First-principles data

AlN(0001), with three F for every four top Al atoms, surface Al atom (bonded to 3 N, and to C of the adsorbate; 1.7 Å below the adsorbate-free surface's top heavy atom) beside reacted AlMe2Cl (split into C2H6Al (on Al and F) and Cl (on Al)), coverage 1.00 per nm² by r2SCAN ΔSCF on r2SCAN+rVV10 geometries (remark: its lab check passed, but had no case like this; the slab has an unscreened polarization field; other products may be lower) → final-state (screening) part of the Al 2p3/2 shift (relative to the substrate's own line) 0.07 eV